Simulation summary

HSE06 predicts that Sr4NiCoFe2O12 [Cm] has a computed single-spin-channel band gap of 2.09 eV. r2SCAN+rVV10 predicts that Mg2InSb2 [P-3m1] has a centroid of the occupied Sb 5p PDOS (E_F = 0) of -2.36 eV.